Simulation summary

According to HSE06, the MoZn3 (111) surface (Pm-3m, no. 221) (4.4 Å thick film) (remark: doubtful) has a DOS near EF (about ±0.2 eV) of 0.513 states/eV per atom.